Calculated properties

Task: estimate the r²SCAN+rVV10 result for a substrate-free HfO2 film 6 cation layers thick, cut parallel to the (010) plane of the monoclinic P21/c crystal (double-sided NH3 adsorption, 1 per side per 26 Å² cell) (remark: not checked against measurements).
Answer: surface energy (mean of both faces, relative to the crystal and free NH3 at 0 K) 1.2 J/m², energy relative to the bulk monoclinic (P21/c) phase and free NH3 at 0 K 328.3 meV per cation and energy change from the bare film (per NH3 taken up, negative if favorable) -0.984 eV

Task: estimate the LDA on r²SCAN+rVV10 geometries result for a freestanding (101)-oriented Hf0.5Zr0.5O2 thin film 4 cation layers thick, cut from the ferroelectric orthorhombic Pca2_1 phase (polar axis along c, alternating Hf and Zr planes, 1 OH⁻ adsorbed on the positive surface and 1 H⁺ on the negative surface per 37 Å² cell) (remark: not checked against measurements).
Answer: surface energy (mean of both faces, relative to the crystal and free H2O at 0 K) 1.3 J/m², energy relative to the bulk monoclinic (P21/c) phase and free H2O at 0 K 813.6 meV per cation, energy of the crystal that it was cut from relative to the bulk monoclinic (P21/c) phase 43.3 meV per cation and energy change from the bare film (per pair of charges put on the faces, taking up H2O, negative if favorable) -2.642 eV

Task: estimate the rev-vdW-DF2 result for the (10-11) surface of Pd2Si (space group P-62m) (outer planes as cut: Si/Pd/Pd/Pd at depths of 0.0/0.2/0.7/1.0 Å) (remark: not checked against measurements).
Answer: surface energy (at mid-range chemical potentials) 1.8 J/m², surface energy (Si-poor limit) 1.7 J/m² and surface energy (Si-rich limit) 1.9 J/m²

Task: estimate the r²SCAN+rVV10 result for a free-standing wurtzite (P6_3mc) AlN(0001) slab with 6 cation layers (2×2 in-plane cell, positive termination decorated with Cl⁻ and negative termination with H⁺, 3 of each per 33 Å²) (remark: not checked against measurements).
Answer: surface energy (mean of both faces, relative to the crystal and free HCl at 0 K) 0.1 J/m², energy relative to the bulk wurtzite (P63mc) phase and free HCl at 0 K 24.2 meV per cation and energy change from the bare film (per pair of charges put on the faces, taking up HCl, negative if favorable) -5.356 eV

Task: estimate the rev-vdW-DF2 result for a (102)-oriented surface of Rh2Si (rhodium silicide) (space group Pnma) (outer planes as cut: Rh/Rh/Rh/Rh at depths of 0.0/0.2/0.3/0.5 Å, axes: 5.5 × 3.9 × 7.4 Å) (remark: not checked against measurements).
Answer: surface energy (at mid-range chemical potentials) 2.8 J/m², surface energy (Si-poor limit) 2.6 J/m² and surface energy (Si-rich limit) 2.9 J/m²

Q: What does r²SCAN+rVV10//rev-vdW-DF2 give for the (021) surface of ScSi (space group Cmcm) (outer planes as cut: Sc/Si/Si/Sc at depths of 0.0/1.1/1.6/2.8 Å, axes: 4.0 × 9.9 × 3.7 Å) (remark: not checked against measurements)?
A: The surface energy is 2.1 J/m².

Task: estimate the RPBE//rev-vdW-DF2 result for the (110) surface of CuAl2 (space group I4/mcm) (outer planes as cut: Al2/Al/Cu2/Al at depths of 0.0/1.4/2.1/2.9 Å, axes: 6.0 × 6.0 × 4.9 Å) (remark: not checked against measurements).
Answer: surface energy (at mid-range chemical potentials) 0.9 J/m²

Task: estimate the one-shot HSE06 on r²SCAN+rVV10 orbitals and geometries result for an isolated slab with 2 metal-atom layers built from bulk antipolar Pbca ZrO2 in the (100) orientation (indexing cell: 10.1 × 5.3 × 5.1 Å, adsorbates: none) (remark: not checked against measurements).
Answer: surface energy (mean of both faces) 1.6 J/m², energy relative to the bulk monoclinic (P21/c) phase 1380.0 meV per cation and energy of the crystal that it was cut from relative to the bulk monoclinic (P21/c) phase 54.5 meV per cation

Q: What does optB88-vdW//rev-vdW-DF2 give for a (111)-oriented surface of RhAl intermetallic (space group Pm-3m) (outer planes as cut: Rh/Al/Rh/Al at depths of 0.0/0.9/1.7/2.6 Å) (remark: not checked against measurements)?
A: The surface energy (at mid-range chemical potentials) is 2.4 J/m².

Task: estimate the RPBE on rescaled PBEsol geometries result for a (335)-oriented surface of NiSi2 (nickel silicide) (fluorite structure, unreconstructed, vicinal to (111), terraces terminated by a complete Si-Ni-Si trilayer, second most stable edge termination in PBEsol at mid-range chemical potentials, lowest-coordinated atom 5-fold Si, Si excess of 1 per period relative to bulk plus terraces) (remark: not checked against measurements).
Answer: surface energy (chemical potentials midway between the pure elements' limits) 1.2 J/m²

Task: estimate the RPBE on rescaled PBEsol geometries result for a (465)-oriented surface of Rh (space group Fm-3m) (miscut from (111), without reconstruction) (remark: not checked against measurements).
Answer: surface energy 2.0 J/m²

Q: What does optB88-vdW//rev-vdW-DF2 give for a (10-10)-oriented surface of WAl5 intermetallic (space group P6322) (outer planes as cut: Al4/Al3W/Al3W/Al4 at depths of 0.0/1.4/2.8/4.2 Å) (remark: not checked against measurements)?
A: The surface energy (at mid-range chemical potentials) is 1.4 J/m².

Q: What does r²SCAN+rVV10 give for a free-standing (110) film of 5 cation layers cut from α-PbO2-type (Pbcn) TiO2 (indexed on a 4.5 × 5.5 × 4.9 Å cell, bare) (remark: not checked against measurements)?
A: The surface energy (mean of both faces) is 1.4 J/m² and the magnitude of the difference between its faces' vacuum levels is 0.02 eV.

Task: estimate the r²SCAN+rVV10 on rescaled PBEsol geometries result for the (501) surface of NiAl (space group Pm-3m) (unreconstructed, vicinal to Al-ended (100), lowest-energy edge termination in PBEsol at midway chemical potentials, whose least coordinated atom is Al with 8 neighbours, with 0.5 fewer Al atoms per period than the crystal and its terraces would have) (remark: not checked against measurements).
Answer: surface energy (chemical potentials midway between the pure elements' limits) 2.3 J/m²

Q: What does optB88-vdW//rev-vdW-DF2 give for a (021)-oriented surface of ZrSi2 (zirconium silicide) (space group Cmcm) (outer planes as cut: Si/Si/Si/Si at depths of 0.0/0.4/1.3/1.6 Å, axes: 3.7 × 14.8 × 3.7 Å) (remark: not checked against measurements; the surface reconstructs far from this termination)?
A: The surface energy (at mid-range chemical potentials) is 2.0 J/m².

Task: estimate the r²SCAN+rVV10//rev-vdW-DF2 result for a (10-10)-oriented surface of Ti5Si3 (titanium silicide) (space group P63/mcm) (outer planes as cut: Ti2/Si2/Si2/Ti2 at depths of 0.0/0.4/1.8/2.1 Å) (remark: not checked against measurements).
Answer: surface energy (at mid-range chemical potentials) 3.3 J/m²

Q: What does r²SCAN on r²SCAN+rVV10 geometries give for a free-standing (0001) film of 10 cation layers cut from layered hexagonal (P63/mmc) ZnO (indexing cell: 3.4 × 3.4 × 4.4 Å, adsorbates: none) (remark: not checked against measurements)?
A: The surface energy (mean of both faces) is 0.5 J/m², the energy relative to the bulk wurtzite (P63mc) phase is 186.1 meV per cation, the energy of the crystal that it was cut from relative to the bulk wurtzite (P63mc) phase is 118.4 meV per cation and the magnitude of the difference between its faces' vacuum levels is 0.00 eV.

Task: estimate the LDA on r²SCAN+rVV10 geometries result for a freestanding MgO thin film with (110) surfaces and 10 cation layers derived from the Fm-3m rocksalt structure (2×2 lateral supercell (A = 50 Å²), top and bottom surfaces each carrying 2 HCl) (remark: not checked against measurements).
Answer: surface energy (mean of both faces, relative to the crystal and free HCl at 0 K) 0.5 J/m², energy relative to the bulk rock salt (Fm-3m) phase and free HCl at 0 K 80.4 meV per cation and energy change from the bare film (per HCl taken up, negative if favorable) -3.142 eV

Q: What does RPBE//rev-vdW-DF2 give for a (101)-oriented surface of NbAl3 intermetallic (space group I4/mmm) (outer planes as cut: Al/Nb/Al/Al at depths of 0.0/0.9/1.8/2.6 Å, axes: 3.8 × 3.8 × 8.6 Å) (remark: not checked against measurements)?
A: The surface energy (at mid-range chemical potentials) is 2.2 J/m².

Task: estimate the one-shot HSE06 on r²SCAN+rVV10 orbitals and geometries result for a freestanding Ga2O3 membrane with (100) faces and 6 cation layers, taken from the β polymorph (C2/m) (orientation referred to a 12.2 Å × 3.0 Å × 5.8 Å cell, 2×1 periodic cell, after adsorption of 1 NH3 per 35 Å² on each face) (remark: not checked against measurements).
Answer: surface energy (mean of both faces, relative to the crystal and free NH3 at 0 K) 0.2 J/m², energy relative to the bulk β (C2/m) phase and free NH3 at 0 K 42.9 meV per cation and energy change from the bare film (per NH3 taken up, negative if favorable) -0.673 eV

Q: What does RPBE//rev-vdW-DF2 give for the (100) surface of HfSi (space group Pnma) (outer planes as cut: Si/Si/Hf/Hf at depths of 0.0/0.6/1.5/2.5 Å, axes: 6.9 × 3.8 × 5.2 Å) (remark: not checked against measurements)?
A: The surface energy (at mid-range chemical potentials) is 1.8 J/m².

Q: What does DFT (PBEsol) give for the crystal surface cut parallel to the (5 4 -1) plane of W (space group Im-3m) (miscut from (110), without reconstruction) (remark: not checked against measurements)?
A: The surface energy is 3.8 J/m².

Task: estimate the RPBE//rev-vdW-DF2 result for a (11-22)-oriented surface of VSi2 (vanadium silicide) (space group P6222) (outer planes as cut: VSi2/VSi2/VSi/Si at depths of 0.0/0.3/1.5/1.6 Å) (remark: not checked against measurements).
Answer: surface energy 2.0 J/m²

Q: What does r²SCAN on r²SCAN+rVV10 geometries give for a free-standing (10-10) film of 3 cation layers cut from hexagonal (P-3m1) La2O3 (indexing cell: 3.9 × 3.9 × 6.1 Å, adsorbates: none) (remark: not checked against measurements)?
A: The surface energy (mean of both faces) is 1.5 J/m², the energy relative to the bulk hexagonal (P-3m1) phase is 722.2 meV per cation and the magnitude of the difference between its faces' vacuum levels is 0.01 eV.